{"formula": "monoclinic In2NbO3", "sg": "P2, no. 3", "xc": "DFT-r2SCAN", "theoretical density [g/cm3]": 6.24, "E_compound − E_competing phases [meV/atom]": 35, "cohesive energy of the solid [eV per atom]": 5.22, "total density of states (TDOS) at E_F [per eV per atom]": 0.16}
{"formula": "Fe2CoNi2Pt", "sg": "P4/mmm", "case": "(102) surface", "xc": "DFT-r2SCAN", "WF [eV]": 4.72}
{"formula": "orthorhombic La2Mg2Te5", "sg": "Pnma, no. 62", "xc": "r2SCAN+rVV10", "E_f [eV per atom]": -1.46}
{"formula": "cubic Nb6BiSb", "sg": "Pm-3, no. 200", "xc": "DFT-r2SCAN", "α_V/3 at 300 K (r2SCAN, full QHA) [ppm/K]": 7.7, "degree of cancellation of the positive thermal expansivity contribution by negative-γ phonon modes at T = 300 K (r2SCAN meta-GGA) [%]": 0.00}
{"formula": "monoclinic SrCoSc2S6", "sg": "Cm, no. 8", "xc": "DFT-r2SCAN", "theoretical density [g/cm3]": 3.63, "E_compound − E_competing phases [meV/atom]": 76, "cohesive energy of the solid [eV per atom]": 4.91, "total density of states (TDOS) at E_F [per eV per atom]": 0.06}
{"formula": "rhombohedral Mo4Sb2Te11", "sg": "R3, no. 146", "xc": "optB86b-vdW", "V/N [A^3/atom]": 30.0}
{"formula": "rhombohedral HgNi2O3", "sg": "R-3m, no. 166", "xc": "r2SCAN+U", "E_f [eV per atom]": -0.96}
{"formula": "rhombohedral MgAu4Al3", "sg": "R3, no. 146", "xc": "DFT-r2SCAN", "net magnetic moment μ [Bohr magnetons per atom]": 0.00}
{"formula": "orthorhombic V2MoO8", "sg": "Pmmn, no. 59", "xc": "DFT-HSE06", "calculated direct gap E_g^dir [eV]": 2.61}
{"formula": "Zr3B2P8O24F10", "sg": "P-1", "case": "(10-1) surface", "xc": "r2SCAN+rVV10", "surface energy per unit area [J/m^2]": 0.13}
{"formula": "NiCu3", "sg": "Pm-3m", "xc": "PBEsol+DMFT at 600 K with a fixed double counting", "spectral weight on magnetic ions normalised to the total at the poorer edge of the DMFT energy gap, assigned 0 if there is no gap or a broad band sets it [%]": 0.00}
{"formula": "Ga", "sg": "R-3m", "case": "no spin", "xc": "r2SCAN+rVV10", "E_f [eV per atom]": 0.07}